compound & symmetry & system & functional & remark & result \\
\hline
reaction Co(iPr-amd)2* → Co(iPr-amd)* + iPr-amd* on Co/Si-terminated CoSi(100) precovered with 10.2 H per nm² & - & 1.56 nm² cell, iPr-amd: N,N'-diisopropylacetamidinate & rev-vdW-DF2 & this method missed its lab check on clean surfaces' barriers; only an estimate, as no saddle converged & energy of the transition state relative to the gas-phase reactant -2.21 eV \\
wurtzite AlN & P63mc & Li on Al's site next to Ti on Al's site, charge -1, atom: Li with 4 N at 1.99 to 2.12 Å, part of the defect & HSE06 ΔSCF on r2SCAN geometries & such values missed their lab check, which had only other elements & core-level Li 1s binding-energy shift (relative to Li on Al's site at charge -2) 0.64 eV \\
Re & P63/mmc & dissolved Y & r2SCAN meta-GGA & this method missed its lab check on differences between solutes; may not be converged with the cell's size; this route is in doubt & equilibrium activation energy of diffusion by vacancies, from its most stable site 3.97 eV \\
reaction 7 Al(CH3CH(CH2)CH3)3(g) + 2 Ni(acac)2(g) → Ni2Al3(s) + 4 Al(CH3CH(CH2)CH3)2(acac)(g) + 13 CH3C(CH2)CH3(g) + 13/2 H2(g) & - & acac: acetylacetonate & RPBE//rev-vdW-DF2 & this method missed its lab check, putting depositions too far uphill & electronic reaction energy -4.78 eV; reaction free energy with each gas at 1 bar (200 °C) -16.46 eV; reaction free energy with each gas at 1 bar (300 °C) -18.52 eV; reaction free energy with each gas at 1 bar (400 °C) -20.59 eV \\
Al(CH$_3$)$_3$* → Al(CH$_3$)$_2$* + CH$_3$* on molybdenum(110) with a preadsorbed acac layer of 2.3 acac per nm² & - & 1.75 nm² cell, acac: acetylacetonate & optB88-vdW//rev-vdW-DF2 & the same calculation in rev-vdW-DF2 missed its lab check on clean surfaces' barriers; the layer has a lower arrangement that the search missed & activation barrier from the adsorbed reactant 0.11 eV; energy of the transition state relative to the gas-phase reactant -0.81 eV \\
freestanding monolayer h-BN & - & one impact of a neutral 5 eV O atom, incident along the normal, aimed at a point 0.1 Å from the highest B atom, on a line that passes 0.10 Å from B at the top and 1.38 Å from N at the top, slab at 0 K, at the moment of the greatest force on the projectile & r2SCAN molecular dynamics & one trajectory, not a mean & force on the projectile 24.6 eV/Å; distance from the projectile to the nearest B atom 1.12 Å; depth of the projectile (below the host's highest atom, negative above it) -1.21 Å \\
gas-phase dissociative electron attachment e⁻ + ScCl3(NMe3) → ScCl2(NMe3)⁻ + Cl & - & - & B2GP-PLYP-D3(BJ)//ωB97X-D3(BJ) & not checked against measurements; a ground state's spin is unsure & thermochemical threshold energy at 0 K 5.42 eV \\
substrate-free HfO$_2$ film with a thickness of 8 cation layers, cut parallel to the (011) plane of the polar Pca21 crystal & - & P ∥ c, 3 H$_2$O(ads) per face, 37 Å² cell & PBEsol on r2SCAN+rVV10 geometries & the same calculation in r2SCAN+rVV10 missed its lab check; includes the effect of the field from its faces' net charge; the bare film is only metastable & energy change from the bare film (per H2O taken up, negative if favorable) -1.400 eV \\
α-cristobalite SiO$_2$(101) slab with single (Q3) silanols at a coverage of 4.9 nm⁻² & - & V atom (in C9H22O4V; bonded to 4 O, and to O of the surface) of the adsorbed product of the step O-H* + VO(OiPr)3 → O-V(OH)(OiPr)3*, surface coverage 0.61 nm⁻² & PBEsol ΔSCF on r2SCAN+rVV10 geometries & its lab check passed, but had no case like this; its calibration, in a metal, may not carry over; the product may have lower forms; less sure for a transition metal in a compound & core-level V 2p3/2 binding energy (from the vacuum level of the adsorbate-free surface, calibrated to one measured line) 522.67 eV \\
the reaction Al(CH3)3F* → Al(CH3)3* + F* on Ru(0001) & - & - & optB88-vdW//rev-vdW-DF2 & the same calculation in rev-vdW-DF2 missed its lab check; a bond is so stretched that an adsorbate may be little more than its pieces; a pose with a barely broken bond is lower; no saddle was found on the path; further bonds break past the saddle; the top lies below the separated reactants or products & energy of the proposed path's top above the adsorbed reactant 1.22 eV \\
dissociation of adsorbed SiH$_3$SiH$_2$ to adsorbed SiH$_3$ and SiH$_2$ on Si-terminated HfSi(210) (lattice constants b < c < a) & - & - & RPBE//rev-vdW-DF2 & an adsorbate has partly split & activation barrier from the adsorbed reactant 0.77 eV \\
NbSi$_2$ & P6$_2$22 & Zn$_{\mathrm{i}}$ & RPBE on r2SCAN geometries & not checked against measurements & solution energy (against bulk Zn) 3.41 eV \\
LaF$_3$ (0001) surface & - & ligand transfer F* + Al(NMe2)3 → NMe2* + AlF(NMe2)2, which hands NMe2 to a top La atom (originally bonded to 9 F), surface unit cell of 1.33 nm² & RPBE//r2SCAN+rVV10 & r2SCAN+rVV10 missed its lab check on barriers; a lower path may exist; no saddle was found; the barrier may be largely the molecule's release from another site & activation barrier (from the adsorbed state) 1.06 eV; overall barrier (largest rise from any state to a later one, desorption included) 1.39 eV \\
In$_3$AlAs$_4$ & P-43m & Ag$_{\mathrm{Al}}$, atomically ordered alloy & DD-RSH-CAM & not converged with the cell's size; spin-orbit coupling matters here, and is left out; less sure for a partly filled d or f shell & transition level above valence band (0/-1) 0.18 eV; transition level below conduction band (0/-1) 0.98 eV \\
uncovered (111) face of silver & - & O atom (in OH; bonded to H, and to 3 Ag of the surface) of the adsorbed product of the step H2O → OH* + H* (H2O dissociates at a bond to H), surface coverage 0.87 nm⁻² & RPBE ΔSCF on r2SCAN+rVV10 geometries & the product may have lower forms & core-level O 1s binding energy (from the Fermi level, calibrated to one measured line) 530.17 eV \\
gas-phase protolysis MgCp2 + CH3OH → Mg(CH3O)Cp + CpH & - & - & ωB97M-V//ωB97X-D3(BJ) & - & Eckart tunneling factor at the highest transition state (100 °C) 1; Eckart tunneling factor at the highest transition state (200 °C) 1; Eckart tunneling factor at the highest transition state (300 °C) 1; Eckart tunneling factor at the highest transition state (400 °C) 1 \\